Calculated properties

formula; symmetry; system; functional; remark; resonant phonon-scattering frequency [THz]
β-carborundum; -; point defect Cr_Si, charge state 0, 2 unpaired spins; PBEsol (partly with r2SCAN force constants) + T-matrix; "not checked against measurements; leaves out scattering by the defect's spin or reorientation; from a small supercell, whose images affect the defect strongly"; 6.3
zinc-blende aluminum monophosphide; F-43m, cubic; point defect Sb_Al, defect charge of +2; r2SCAN + T-matrix; "not checked against measurements; the defect's scattering is probably a little low; a weak resonance can come from the cell's size"; 2.7
cubic diamond (carbon); -; point defect O_C, q = -1, 1 unpaired spin; PBEsol (partly with r2SCAN force constants) + T-matrix; "not checked against measurements; leaves out scattering by the defect's spin or reorientation; rough, as its spin state depends on the k-points"; 8.6
zinc-blende indium monophosphide; -; point defect C_In, uncharged, unpaired electrons: 1, C shifted off its ideal site; PBEsol (partly with r2SCAN force constants) + T-matrix; "not checked against measurements; leaves out scattering by the defect's spin or reorientation"; 2.9
wurtzite aluminium nitride; P6_3mc, hexagonal; point defect Ni_i, uncharged; PBEsol (partly with r2SCAN force constants) + T-matrix; not checked against measurements; 4.5
wurtzite gallium mononitride; -; point defect Se_N, defect charge of +1; PBEsol (partly with r2SCAN force constants) + T-matrix; "not checked against measurements; the defect's scattering is probably a little low; a weak resonance can come from the cell's size"; 3.1
magnesium monoxide (MgO); Fm-3m, cubic; point defect Au_Mg, defect charge of -1; PBEsol (partly with r2SCAN force constants) + T-matrix; "not checked against measurements; the defect's scattering is probably a little low; a weak resonance can come from the cell's size"; 1.7